DFT results

CoMoF6 (space group R-3); hybrid DFT (HSE06) (remark: not the ground state; without LO-TO splitting); maximum zone-center phonon frequency (no LO-TO splitting): 660 1/cm
YNi4Sn (space group Cmmm); rVV10; electronic DOS in a window of about ±0.4 eV centered on the Fermi energy: 0.861 states/eV per atom
Ti4Rh3Au5 (space group C2/m); DFT (LDA); electronic DOS in a window of about ±0.4 eV centered on the Fermi energy: 1.000 states/eV per atom
Y4AsN3 (space group Pm-3m); hybrid DFT (HSE06); mean atomic volume: 17.4 Å³ per atom